First-principles data

Within BEEF-vdW, MgTi2Ta (Cmmm) (on the lattice of MgSc2Ta) is found to have an electronic DOS in a window of about ±0.2 eV centered on the Fermi energy of 0.892 states/eV per atom and an average Fermi velocity of 2.268 10⁵ m/s. Within r²SCAN, WAu3 (Pmmm) (on the lattice of WPt3) is found to have an electronic DOS in a window of about ±0.2 eV centered on the Fermi energy of 0.517 states/eV per atom, an average Fermi velocity of 4.816 10⁵ m/s, a ħω_p (directional average) of 5.250 eV and a mean ρ_0 × λ over crystal directions of 10.88 10⁻¹⁶ Ω m². ZnNbF6 (P312, no. 149) (at 15 GPa) was studied in LDA, where its electronic DOS in a window of about ±0.2 eV centered on the Fermi energy equals 1.120 states/eV per atom. Within HSE03+SOC, IrNiGeSi (Pmn2_1, no. 31) is found to have an electronic DOS in a window of about ±0.2 eV centered on the Fermi energy of 0.129 states/eV per atom.